Calculated properties

With r2SCAN, we obtain for BiHgSbF<sub>8</sub> (Cm, No. 8) (remark: doubtful: the cell and its end members may not have kept one structure) an energy of mixing from HgBi2F8 and HgSb2F8 in the C2/m structure of 8.440 meV/atom.